PBEsol predicts that the lutetium gold arsenide LuAu$_3$As$_2$ in C2/m (at 7.5 gigapascals) has a longest distance from Lu to its first shell of neighbours of 3.469 Å and a change in volume of -7.024 %.